Computed values

Formula, Symmetry, System, Theory, Remark, Surface formation energy [J m-2], expt.
(112̄0) AgW₂ surface, P3̄m1, 4.6-Å-thick slab, PBE, -, 2.03, -
(110) rock-salt AlN surface, -, 11.5-Å-thick slab, PBE+D4, doubtful: it includes the strain energy of another functional's geometry, 3.75, -
(110) Cd surface, I4/mmm, 13.6-Å-thick slab, r²SCAN+rVV10, doubtful: it includes the strain energy of another functional's geometry, 0.52, Cd (phase not stated): mean surface energy 0.675 J/m² (563 to 573 K)
CsRbSnF6, P3m1, "(11-20) surface, 6.2 Å film", PBEsol, -, 0.25, -